Calculated properties

RuNiAl12 (space group Amm2, No. 38), neutral ruthenium antisite on the aluminum site (next to 10 Al and 1 Ru), 42-atom cell, from the pure elements | r²SCAN | defect formation enthalpy ΔHf: -1.8 eV
ordered GeS0.5Te0.5 (space group Cc, No. 9), neutral lithium at an interstitial site, 32-atom cell, from the pure elements | LDA (remark: doubtful: it includes the strain energy of another functional's geometry) | defect formation enthalpy ΔHf: -0.4 eV